Calculations on the band of the rock of CH3 bonded to C (mixed with the O-C stretch of CH2 bonded to C and O; C-C stretch of CH3 bonded to C; the 2nd highest in wavenumber of 3 such; one mode per cell) at the reacting site after the step O-H* + Hf(OEt)4 → O-Hf(OEt)3* + EtOH on SiO<sub>2</sub>(101) (α-cristobalite, 4.9 single silanols/nm²) (1.6 nm² per periodic cell) with r²SCAN+rVV10 (remark: the product may have lower forms) yield a portion of the band attributable to the stated motion of 56 %.